We ran rSCAN on D022 Al3Ta (biaxial ε_∥ = -0.5%, (100) plane) and found that its density of states within about 0.2 eV of the Fermi level is 0.147 states/eV per atom.
We ran PBEsol+SOC on antiperovskite SnSc3C and found that its density of states within about 0.2 eV of the Fermi level is 0.504 states/eV per atom.
We ran LAK on V2Mo (Fd-3m, cubic) and found that its density of states within about 0.2 eV of the Fermi level is 0.521 states/eV per atom.
We ran AM05 on Ru3Mo (P63/mmc, hexagonal) and found that its density of states within about 0.2 eV of the Fermi level is 0.915 states/eV per atom.
We ran GGA-PBEsol on L12-ordered CuAu3 (-4.5% [111] uniaxial strain) (remark: doubtful) and found that its density of states within about 0.2 eV of the Fermi level is 0.290 states/eV per atom, its mean Fermi velocity is 9.005 10⁵ m/s and its energy relative to the unstrained cell is 11.53 meV/atom.
We ran rev-vdW-DF2 on Al2CaGe2 (P-3m1, trigonal) (fixed YAl2Ge2 cell) and found that its density of states within about 0.2 eV of the Fermi level is 0.201 states/eV per atom.
We ran HSE on Co2ZrLaSi2 (P-3m1, trigonal) and found that its density of states within about 0.2 eV of the Fermi level is 0.573 states/eV per atom.
When Sc2HfO4 (Cmmm) is calculated with GGA-PBEsol, the density of states within about 0.2 eV of the Fermi level is 0.325 states/eV per atom, the shear modulus (Hill average) is 86.97 GPa, the Young's modulus (Hill average) is 214.8 GPa, the Poisson's ratio (Hill average) is 0.235, the longitudinal speed of sound in a polycrystal is 6.219 km/s and the transverse speed of sound in a polycrystal is 3.660 km/s.
When Zr2SSeTe2 (P3m1, trigonal) (biaxial ε_∥ = -1%, (0001) plane) is calculated with rVV10, the density of states within about 0.2 eV of the Fermi level is 0.247 states/eV per atom, the energy relative to the unstrained cell is 1.822 meV/atom and the mean in-plane stress, positive in tension is -0.974 GPa.
When CaNi2SiAs (I4mm) is calculated with r²SCAN, the density of states within about 0.2 eV of the Fermi level is 0.609 states/eV per atom, the Drude plasma energy (mean over directions) is 4.368 eV, the Drude plasma energy (in the basal plane) is 4.144 eV, the Drude plasma energy (along c) is 4.784 eV, the resistivity times mean free path, ρλ (mean over directions) is 12.38 10⁻¹⁶ Ω m² and the resistivity times mean free path, ρλ (in the basal plane) is 12.79 10⁻¹⁶ Ω m².
We ran r²SCAN on TiHf2Al (P4/mmm, tetragonal) (fixed HgHf2Ti cell) and found that its density of states within about 0.2 eV of the Fermi level is 1.076 states/eV per atom and its mean Fermi velocity is 3.068 10⁵ m/s.
When ZrHf5O3 (P31m, trigonal) is calculated with vdW-DF, the density of states within about 0.2 eV of the Fermi level is 0.247 states/eV per atom.
We ran r²SCAN on rock-salt LaO (Fm-3m, cubic) (biaxial ε_∥ = +1.5%, (001) plane) and found that its density of states within about 0.2 eV of the Fermi level is 0.515 states/eV per atom, its mean Fermi velocity is 6.940 10⁵ m/s, its Drude plasma energy (mean over directions) is 6.563 eV, its Drude plasma energy (in the basal plane) is 6.529 eV, its Drude plasma energy (along c) is 6.630 eV and its resistivity times mean free path, ρλ (mean over directions) is 8.859 10⁻¹⁶ Ω m².
When Zn2La3Ba (P4mm, tetragonal) is calculated with GGA-PBEsol (remark: doubtful), the density of states within about 0.2 eV of the Fermi level is 0.996 states/eV per atom.
We ran HSE on Hf4ZnInN2 (P-6m2) and found that its density of states within about 0.2 eV of the Fermi level is 0.270 states/eV per atom.
We ran HSE on GaZr2Sb3 (P-4m2, tetragonal) and found that its density of states within about 0.2 eV of the Fermi level is 0.279 states/eV per atom.